Ba₃Zn₃AsPTeO₁₄ (P3, trigonal) by MACE-MPA-0 (machine-learned potential) → atomic volume 15.4 Å^3/atom
GaAlP₂, (11-20)-oriented slab, film thickness ~8 Å, {110}-oriented with respect to the parent cubic axes, Sb in place of the outermost P by HSE06@PBE → computed min. direct gap 0.965 eV
alpha-tin selenide (Pnma, orthorhombic), two-dimensional structure, 1-layer slab by GLLB-SC (remark: doubtful) → mh* (harmonic average over directions) 0.142 m_e
InGaBi₂, (001)-oriented slab, ~15 Å thick, outermost Bi replaced by P by DFT-PBE → avg. NN distance rNN 2.894 angstrom, vertical height h between the lowest and highest atoms 12.33 angstrom, minimum distance d_min from a substitution site to any atom in the rest of the slab 2.682 angstrom